First-principles data

compound & space group & case & functional & remark & result \\
\hline
a-InGaZnO$_{4}$ (cooling rate 3 K/ps) & - & Ga atom (neighbours O at 1.81, 1.84, 1.85 and 1.91 Å; nearest metal In at 3.10 Å; 2.43 Å from the defect) at interstitial H (charge +1; as a hydroxyl; nearest metals Ga at 2.4 Å, Zn at 2.5 Å, In at 2.9 Å, Zn at 3.0 Å and Ga at 3.3 Å) & LAK ΔSCF on r2SCAN geometries & not checked against measurements; a learned potential made the glass; without the cell's charged background, about 0.2 eV higher per unit of positive charge & gallium 2p core-level binding energy minus its mean value in the film without defects 0.49 eV \\
gaseous MoF4Cl & - & name: chlorotetrafluoromolybdenum & binary-encounter-Bethe (BEB) theory on G0W0 levels//ωB97X-D3(BJ) & not checked against measurements & σ$_{ion}$ (total, electron impact, 12 eV) 0.0639 Å²; σ$_{ion}$ (total, electron impact, 15 eV) 0.435 Å²; σ$_{ion}$ (total, electron impact, 20 eV) 2.43 Å²; σ$_{ion}$ (total, electron impact, 30 eV) 6.12 Å²; σ$_{ion}$ (total, electron impact, 50 eV) 9.82 Å²; σ$_{ion}$ (total, electron impact, 70 eV) 11.3 Å² \\
GaAs (gallium monoarsenide) & - & Ga–N complex (Ga$_{\mathrm{As}}$–N$_{\mathrm{As}}$), charge -2, Cs symmetry, local vibrational mode: the 3rd highest of 3 & RPBE at r2SCAN's lattice & - & harmonic vibrational frequency (64-site supercell, single k-point) 413 1/cm \\
gaseous NiMe2 & - & name: dimethylnickel & G0W0@ωB97X-D3(BJ)//ωB97X-D3(BJ) & not checked against measurements; a ground state's spin is unsure & vertical ionization energy from occupied level 13 (counted from the HOMO, degenerate levels as one) 13.5 eV; vertical ionization energy from occupied level 14 (counted from the HOMO, degenerate levels as one) 13.6 eV; vertical ionization energy from occupied level 15 (counted from the HOMO, degenerate levels as one) 13.6 eV; vertical ionization energy from occupied level 16 (counted from the HOMO, degenerate levels as one) 13.6 eV; vertical ionization energy from occupied level 17 (counted from the HOMO, degenerate levels as one) 13.7 eV; vertical ionization energy from occupied level 18 (counted from the HOMO, degenerate levels as one) 13.8 eV \\
HfO2 & Pca21 & C on O's site next to N on O's site, in its lowest form at each charge & DD-r2SCAN & not checked against measurements & lowest principal value of the defect elastic dipole, q = +3, Fermi energy at the valence-band maximum (expansion positive) 2.1 eV; median eigenvalue of P$_{ij}$ for q = +3 and E$_{F}$ = E$_{v}$ (positive = lattice expansion) 12.1 eV; P$_{1}$ in the +3 charge state for E$_{F}$ = E$_{v}$ (elastic dipole principal values ordered P$_{1}$ ≥ P$_{2}$ ≥ P$_{3}$, positive for dilatation of the crystal) 14.9 eV \\
uncovered (111) face of copper & - & F atom (bonded to Sn, and to Cu of the surface; one of 3 alike) of intact adsorbed SnF4, surface coverage 1.14 nm⁻² & r2SCAN on r2SCAN+rVV10 geometries & partly dissociated, with a bond stretched by over 18% & atoms-in-molecules (AIM) charge on F in the ground state -0.75 e; QTAIM charge of F in the presence of the core hole, including the hole's charge -0.06 e; Bader electrons gained by the adsorbate upon core-hole creation (overestimates the charge transfer) 0.35; highest minus lowest initial-state F 1s core-level shift (CLS) among like atoms 0.37 eV \\
the reaction Ni(CO)4* → Ni(CO)3* + CO* on Ni/Si-terminated NiSi(111) precovered with 6.9 CO per nm² & - & 1.16 nm² cell & rev-vdW-DF2 & this method missed its lab check on clean surfaces' barriers; the surface itself rearranges; the layer rearranges into a higher form than its reference, and a lower one may exist & E$_{a}$ from the adsorbed reactant 0.34 eV; transition-state level on the energy profile, with the gas-phase reactant as zero -0.09 eV \\
amorphous InGaZnO_x (In/Ga/Zn molar ratio 3/2/1) & - & O atom (bonded to 1 In and 2 Ga; 3.35 Å from the defect) at an O vacancy holding one H (charge -1; as H on metal; the missing O was bonded to 1 In, 1 Ga and 1 Zn; nearest metals Zn at 1.9 Å, Ga at 1.9 Å, In at 2.2 Å, Ga at 3.2 Å and In at 3.7 Å) & HSE06 on r2SCAN geometries & such values missed their lab check; a learned potential made the glass; metals trap two of the electrons, and in HSE06 such forms are almost never as stable as charge +1 & ¹⁷O quadrupole coupling constant (C_Q) 5.46 MHz \\